Simulation summary

Calculations on an orthorhombic Ca2SiO4(100)/orthorhombic CaCl2(010) junction with r²SCAN+rVV10 with HSE06 band edges yield an Ev(Ca2SiO4) - Ev(CaCl2) of 0.878 eV and an Ec(Ca2SiO4) - Ec(CaCl2) of -0.237 eV.

With r²SCAN+rVV10 with HSE06 band edges, we obtain for R-3m AgInO2(01-12) on Fm-3m CsH(100) an Ev(AgInO2) - Ev(CsH) of -0.370 eV and an Ec(AgInO2) - Ec(CsH) of -1.97 eV.

With r²SCAN+rVV10 with HSE06 band edges, we obtain for I-42d CdSnP2(110) on Pm-3m BaSnO3(110) an Ev(CdSnP2) - Ev(BaSnO3) of 2.43 eV and an Ec(CdSnP2) - Ec(BaSnO3) of 1.05 eV.

Calculations on a cubic Gd2Sn2O7(110)/cubic CaF2(110) junction with r²SCAN+rVV10 with HSE06 band edges (remark: 4f levels left out) yield an Ev(Gd2Sn2O7) - Ev(CaF2) of 2.32 eV and an Ec(Gd2Sn2O7) - Ec(CaF2) of -2.61 eV.

Calculations on a cubic Ge(110)/tetragonal Pb2ZrTiO6(110) [perovskite (100)] junction, coincidence cell 3 with r²SCAN+rVV10 with HSE06 band edges yield an Ev(Ge) - Ev(Pb2ZrTiO6) of 2.66 eV.

Calculations on an orthorhombic Ca2Si(100)/tetragonal ZrSiO4(110) junction with r²SCAN+rVV10 with HSE06 band edges yield an Ev(Ca2Si) - Ev(ZrSiO4) of 5.65 eV and an Ec(Ca2Si) - Ec(ZrSiO4) of -0.165 eV.

Calculations on an orthorhombic OsP2(010)/rhombohedral Ba3V2O8(0001) junction with r²SCAN+rVV10 with HSE06 band edges yield an Ev(OsP2) - Ev(Ba3V2O8) of 0.271 eV and an Ec(OsP2) - Ec(Ba3V2O8) of -3.69 eV.

Calculations on an orthorhombic InGaN2(010) [wurtzite (10-10)]/GaSe(0001) [P-6m2] junction with r²SCAN+rVV10 with HSE06 band edges yield an Ev(InGaN2) - Ev(GaSe) of -0.131 eV and an Ec(InGaN2) - Ec(GaSe) of -0.317 eV.